Simulation summary

DFT (r2SCAN) predicts that an O atom (bonded to 2 In, 1 Ga and 1 Zn; 2.94 Å from the defect) at an O vacancy (charge 0; the missing O was bonded to 2 In and 1 Zn; nearest metals In at 1.8 Å, Zn at 2.2 Å, In at 2.5 Å, Ga at 3.3 Å and In at 3.6 Å) in low-density amorphous InGaZnO4 (4.75 g/cm³) (remark: not checked against measurements; a learned potential made the glass; includes a lasting rearrangement of the glass; with the core hole its sign may differ) has an O 1s binding energy shift in the initial-state approximation, relative to the O mean in the pristine film of 0.35 eV and an initial-state O 1s core-level binding energy shift relative to the same atom in the defect-free structure of 0.46 eV. optB88-vdW//r2SCAN+rVV10 predicts that (3-aminopropyl)triethoxysilane adsorbed on amorphous SiO2 with 4.1 OH per 100 Å² of surface (1.45 nm² periodic slab model) (remark: not checked against measurements; one patch of a glass that a learned potential made; the slab has a lower form) has a molecular adsorption energy (negative if bound) of -2.03 eV. DFT (r2SCAN) gives Sr on Hf's site next to interstitial H in monoclinic HfO2 (P21/c) (net spin 0 μB at charge +1 and 1 μB at charge 0) (remark: one charge is never the lowest (negative U); this method missed its lab check) a donor level (1+/0) above Ev of 0.01 eV and a donor level (1+/0) below Ec of 4.58 eV. rev-vdW-DF2 predicts that the reaction Ru(Me-amd)2* → Ru(CH3NC(CH3)NCH2)(Me-amd)* + H* on Ru(0001) (Me-amd: N,N'-dimethylacetamidinate) has a carbon-hydrogen distance in the activated complex (bond being broken) of 1.53 Å, a modulus of the imaginary harmonic frequency of the transition structure on a rigid slab of 955 cm-1, a net adsorbate charge at the transition state from Bader analysis of -0.83 e and a ΔE_ZPE‡ for the forward reaction of -0.16 eV.